First-principles data

DD-PBE0 on HSE06 geometries predicts that the complex formed by substitutional Ge on the Si site and substitutional F on the C site in 4H-SiC (4H crystal, complex on hexagonal (h) silicon and cubic (k) carbon sites, Q = 0, electron spin 1/2, roughly C1 geometry) has a spin population summed over all C atoms of 0.27 electrons, a spin population summed over all F atoms of 0.02 electrons, a spin population summed over all Ge atoms of 0.01 electrons and a spin population summed over all Si atoms of 0.70 electrons.